Simulation summary

Task: estimate the PBE+D3(BJ) result for W2MoReTe8 (Pm).
Answer: shortest center-to-vertex distance in the W coordination polyhedron 2.709 Å and longest W bond length in the first coordination shell 2.844 Å

Task: estimate the GGA-PBE result for WMo6C7 (Cm).
Answer: shortest center-to-vertex distance in the W coordination polyhedron 2.197 Å and longest W bond length in the first coordination shell 2.202 Å

Q: What does GGA-PBEsol give for NbWAsP3 (Cm)?
A: The shortest center-to-vertex distance in the W coordination polyhedron is 2.474 Å and the longest W bond length in the first coordination shell is 2.680 Å.

Q: What does PBE+D3(BJ) give for NbWS4 (Cm)?
A: The shortest center-to-vertex distance in the W coordination polyhedron is 2.407 Å and the longest W bond length in the first coordination shell is 2.421 Å.

Q: What does r²SCAN give for HfWO5 (C2)?
A: The shortest center-to-vertex distance in the W coordination polyhedron is 1.782 Å and the longest W bond length in the first coordination shell is 2.135 Å.

Q: What does LDA give for W6C5 (C2/m)?
A: The shortest center-to-vertex distance in the W coordination polyhedron is 2.112 Å and the longest W bond length in the first coordination shell is 2.265 Å.

Task: estimate the r²SCAN result for VWSi4 (C2/m).
Answer: shortest center-to-vertex distance in the W coordination polyhedron 2.604 Å and longest W bond length in the first coordination shell 2.613 Å

Q: What does r²SCAN give for WMo3 (P2/m)?
A: The shortest center-to-vertex distance in the W coordination polyhedron is 2.733 Å and the longest W bond length in the first coordination shell is 2.739 Å.